MgCp2 adsorbed on α-quartz SiO2(0001) with 9.7 geminal silanols per nm² (molecular adsorption, coverage 0.70 nm⁻²) was studied in ωB97M-V//r2SCAN+rVV10 (remark: the same calculation in r2SCAN+rVV10 missed its lab check), where its adsorption energy (negative if bound) equals -0.55 eV.